Calculated properties

crystal	system	functional	remark	result
OH/NH-covered β-Si3N4(0001), with 6.0 OH nm⁻² and 6.0 NH nm⁻²	acetic acid adsorbed, surface cell area 1.50 nm²	r²SCAN+rVV10	the slab has a lower form	Δμ per cell on adsorption (positive for positive end outward) 0.49 e Å; ΔZPE for adsorption 0.04 eV; harmonic ΔS of adsorption at 250 °C and 1 bar -161 J/(mol K)
TiN(100) (clean surface)	octylphosphonic acid adsorbed, surface cell area 1.78 nm²	r²SCAN+rVV10	crowded by its periodic images; the adsorbed molecule has all but reacted	Δμ per cell on adsorption (positive for positive end outward) -0.02 e Å; Φ(with adsorbate) − Φ(without adsorbate) 0.01 eV; ΔZPE for adsorption 0.07 eV; harmonic ΔS of adsorption at 250 °C and 1 bar -284 J/(mol K)
W (110), bare	benzaldehyde adsorbed, surface cell area 1.13 nm²	r²SCAN+rVV10	-	Δμ per cell on adsorption (positive for positive end outward) 0.47 e Å; Φ(with adsorbate) − Φ(without adsorbate) -0.76 eV; ΔZPE for adsorption -0.10 eV; harmonic ΔS of adsorption at 250 °C and 1 bar -228 J/(mol K)
2×1-reconstructed Si(100) with both atoms of each dimer terminated by one H apiece	SiH3(NSi2H6) adsorbed, surface cell area 1.18 nm²	r²SCAN+rVV10	-	Δμ per cell on adsorption (positive for positive end outward) 0.00 e Å; ΔZPE for adsorption 0.03 eV; harmonic ΔS of adsorption at 250 °C and 1 bar -169 J/(mol K)
amorphous HfO2 bearing 6.7 fluorine atoms per square nanometer	aniline adsorbed, surface cell area 1.19 nm²	r²SCAN+rVV10	includes a rearrangement of the surface; one patch of a glass that a learned potential made; the slab has a lower form	Δμ per cell on adsorption (positive for positive end outward) 0.32 e Å; ΔZPE for adsorption 0.08 eV; harmonic ΔS of adsorption at 250 °C and 1 bar -179 J/(mol K)
methylated amorphous SiO2 with 2.8 Si-CH3/nm² and 1.4 OH/nm² (model of SiOCH)	H2 adsorbed on a full inhibitor layer of butylphosphonic acid (bound by BuPO3H2 + OH* → PC4H10O3* + H2O; 0.7 per nm²), surface cell area 1.45 nm²	r²SCAN+rVV10	one patch of a glass that a learned potential made; the slab may have a lower form	Δμ per cell on adsorption (positive for positive end outward) 0.00 e Å; ΔZPE for adsorption 0.07 eV; harmonic ΔS of adsorption at 250 °C and 1 bar -82 J/(mol K)
Mo (110), bare	tris(tert-butoxy)(hydroxy)silane adsorbed, surface cell area 1.12 nm²	r²SCAN+rVV10	crowded by its periodic images; the adsorbed molecule has a nearly broken bond	Δμ per cell on adsorption (positive for positive end outward) 1.08 e Å; Φ(with adsorbate) − Φ(without adsorbate) -1.79 eV; ΔZPE for adsorption -0.11 eV; harmonic ΔS of adsorption at 250 °C and 1 bar -240 J/(mol K)
non-crystalline RuO2 skin on Ru(0001) carrying 3.8 OH groups per nm² (native oxide of ruthenium, modelled)	aniline adsorbed, surface cell area 1.57 nm²	r²SCAN+rVV10	one patch of a glass that a learned potential made	Δμ per cell on adsorption (positive for positive end outward) 0.57 e Å; Φ(with adsorbate) − Φ(without adsorbate) -0.64 eV; ΔZPE for adsorption 0.10 eV; harmonic ΔS of adsorption at 250 °C and 1 bar -195 J/(mol K)
AlN(0001) with 0.75 ML NH2 + 0.25 ML NH3 on the surface Al atoms	trichloro(cyclopentadienyl)hafnium adsorbed, surface cell area 1.00 nm²	r²SCAN+rVV10	the polar slab has an unscreened field	Δμ per cell on adsorption (positive for positive end outward) -0.12 e Å; ΔZPE for adsorption 0.01 eV; harmonic ΔS of adsorption at 250 °C and 1 bar -184 J/(mol K)
Cu (110), bare	H2 adsorbed, surface cell area 1.08 nm²	r²SCAN+rVV10	-	Δμ per cell on adsorption (positive for positive end outward) 0.11 e Å; Φ(with adsorbate) − Φ(without adsorbate) -0.21 eV; ΔZPE for adsorption 0.09 eV; harmonic ΔS of adsorption at 250 °C and 1 bar -104 J/(mol K)
amorphous Al2O3 with 7.2 OH per 100 Å² of surface	Si3H8 adsorbed, surface cell area 1.11 nm²	r²SCAN+rVV10	includes a surface proton's move; one patch of a glass that a learned potential made; the slab has a lower form	Δμ per cell on adsorption (positive for positive end outward) -0.09 e Å; ΔZPE for adsorption 0.06 eV; harmonic ΔS of adsorption at 250 °C and 1 bar -174 J/(mol K)
Ru (0001), bare	trimethylamine adsorbed, surface cell area 1.01 nm²	r²SCAN+rVV10	-	Δμ per cell on adsorption (positive for positive end outward) 0.68 e Å; Φ(with adsorbate) − Φ(without adsorbate) -1.23 eV; ΔZPE for adsorption 0.04 eV; harmonic ΔS of adsorption at 250 °C and 1 bar -167 J/(mol K)
amorphous MoO3 with 4.1 OH/nm² (model of the native oxide on Mo)	H2 adsorbed on a full inhibitor layer of (dimethylamino)trimethylsilane (bound by SiMe3(NMe2) + H* → SiC3H9* + C2H7N; 2.7 per nm²), surface cell area 1.46 nm²	r²SCAN+rVV10	one patch of a glass that a learned potential made	Δμ per cell on adsorption (positive for positive end outward) -0.08 e Å; ΔZPE for adsorption 0.08 eV; harmonic ΔS of adsorption at 250 °C and 1 bar -89 J/(mol K)